First-principles data

Calculations on Ca8Bi5I in I-4 with r²SCAN+rVV10 yield a Bi 6s PDOS per atom integrated over occupied states of 1.8, an occupied Bi 6s band center relative to the valence band maximum of -10.22 eV, a Bi 6p PDOS per atom integrated over occupied states of 4.9, an occupied Bi 6p band center relative to the valence band maximum of -1.65 eV, an I 5p PDOS per atom integrated over occupied states of 5.7 and an occupied I 5p band center relative to the valence band maximum of -5.01 eV. With r²SCAN, we obtain for YbNiIn4 in Cmcm an Yb 5d PDOS per atom integrated over occupied states of 1.9, a mean energy of the filled ytterbium 5d states measured from the Fermi level of -3.19 eV, an Yb 4f PDOS per atom integrated over occupied states of 13.8, a mean energy of the filled ytterbium 4f states measured from the Fermi level of -0.36 eV, a Ni 3d PDOS per atom integrated over occupied states of 8.9 and a mean energy of the filled nickel 3d states measured from the Fermi level of -1.80 eV.